Computed values

ωB97M-V//ωB97X-D3(BJ) gives gaseous Co(EtCp)F (name: (ethylcyclopentadienyl)fluorocobalt) (remark: spin-contaminated) a C 2p character of the orbital vacated on vertical ionization of 83 %, a Co 3d character of the orbital vacated on vertical ionization of 9 % and an rms radius of the hole orbital for vertical ionization of 1.9 angstrom.